CrSiSe₃ in R3̄, T = 300 K by r²SCAN+rVV10 → median speed of heat-carrying phonons along the highest-κ direction 2.4 km/s, median lifetime of the phonons responsible for heat conduction along the easiest heat-flow direction 38 ps